Computed values

Mg4Hf4Sb3As [Amm2]
functional: optB88-vdW
remark: doubtful: it includes the strain energy of another functional's geometry
energy relative to the composition-weighted average of MgHfSb and MgHfAs in their I4/mmm forms: 12.52 meV per atom